Relaxed structures from a DFT study of these cases:
- solid C12H24B3N3 (SMILES C1CCN2B(C1)N1CCCCB1N1CCCCB21); molecular crystal, an ordered model of a disordered crystal
- gaseous C12H24B3N3 (SMILES C1CCN2B(C1)N1CCCCB1N1CCCCB21); an ordered model of a disordered crystal

They can include metastable forms, forms that only their symmetry keeps from distorting, and reference structures, such as a clean host or a free molecule. Many lattices were held, and may come from another functional.

The crystal (C12H24B3N3), relaxed in rev-vdW-DF2 with the lattice free:
{"group": "C2/c", "cell": {"a": 10.113, "b": 17.514, "c": 14.92, "beta": 99.09}, "sites": [["B", "8f", 0.025, 0.276, 0.8766], ["B", "8f", 0.165, 0.3954, 0.8784], ["B", "8f", 0.2291, 0.2342, 0.1337], ["C", "8f", 0.0823, 0.4052, 0.6172], ["C", "8f", 0.0882, 0.1162, 0.1321], ["C", "8f", 0.0946, 0.0316, 0.1563], ["C", "8f", 0.1027, 0.2852, 0.1441], ["C", "8f", 0.1142, 0.2358, 0.6179], ["C", "8f", 0.129, 0.1469, 0.8695], ["C", "8f", 0.1395, 0.3677, 0.1715], ["C", "8f", 0.1752, 0.0127, 0.5955], ["C", "8f", 0.179, 0.4857, 0.8866], ["C", "8f", 0.1897, 0.365, 0.5734], ["C", "8f", 0.2333, 0.2908, 0.6229], ["C", "8f", 0.2395, 0.3971, 0.1131], ["H", "8f", 0.0088, 0.0098, 0.3492], ["H", "8f", 0.0244, 0.1235, 0.065], ["H", "8f", 0.035, 0.2853, 0.0778], ["H", "8f", 0.037, 0.147, 0.1811], ["H", "8f", 0.0428, 0.2596, 0.192], ["H", "8f", 0.0498, 0.4046, 0.164], ["H", "8f", 0.0525, 0.4583, 0.5799], ["H", "8f", 0.0659, 0.1294, 0.9199], ["H", "8f", 0.0739, 0.1298, 0.8024], ["H", "8f", 0.1031, 0.2041, 0.5526], ["H", "8f", 0.1244, 0.492, 0.4396], ["H", "8f", 0.1262, 0.4226, 0.6872], ["H", "8f", 0.1277, 0.4882, 0.3226], ["H", "8f", 0.1317, 0.0019, 0.5237], ["H", "8f", 0.135, 0.1912, 0.6705], ["H", "8f", 0.1415, 0.0244, 0.2281], ["H", "8f", 0.1505, 0.3533, 0.501], ["H", "8f", 0.1679, 0.0747, 0.6064], ["H", "8f", 0.1829, 0.2357, 0.405], ["H", "8f", 0.1848, 0.3701, 0.2441], ["H", "8f", 0.1944, 0.3912, 0.041], ["H", "8f", 0.2246, 0.0957, 0.4257], ["H", "8f", 0.2284, 0.1954, 0.3054], ["H", "8f", 0.2381, 0.0417, 0.8747], ["N", "8f", 0.0377, 0.3579, 0.8794], ["N", "8f", 0.1437, 0.2309, 0.8721], ["N", "8f", 0.2204, 0.1515, 0.13]]}

A free molecule (3 B, 12 C, 24 H and 3 N atoms), relaxed in rev-vdW-DF2:
42
pbc="F F F"
H 1.749 2.868 1.184
H 3.006 1.87 0.481
H -0.85 -2.407 2.458
H 0.178 -3.32 1.379
H -1.531 0.016 -3.21
H -2.602 1.002 -2.242
H -1.123 2.429 -2.147
H 0.418 1.886 -2.824
H 2.878 -0.262 1.883
H 1.967 1.095 2.562
H -1.234 -3.197 -0.101
H -2.615 -2.195 0.364
H 2.577 2.736 -1.766
H 2.551 4.154 -0.708
H 1.078 -2.928 3.813
H 2.205 -2.62 2.486
H -3.849 -0.903 -1.43
H -3.583 -1.257 -3.142
H 0.566 4.23 -2.205
H 0.012 3.904 -0.549
H 2.212 -0.743 4.185
H 0.5 -0.44 3.816
H -1.524 -2.614 -2.475
H -3.025 -3.272 -1.789
B 0.939 1.101 0.144
B 0.066 -1.137 0.914
B -0.976 0.008 -1.081
N -0.041 1.1 -0.91
N 0.926 0.004 1.086
N -0.869 -1.12 -0.191
C 1.999 2.276 0.279
C 0.122 -2.362 1.925
C -2.064 0.037 -2.238
C -0.076 2.209 -1.886
C 1.871 0.053 2.221
C -1.777 -2.275 -0.357
C 2.024 3.212 -0.935
C 1.262 -2.271 2.947
C -3.065 -1.123 -2.178
C 0.594 3.485 -1.392
C 1.448 -0.824 3.393
C -2.346 -2.403 -1.764
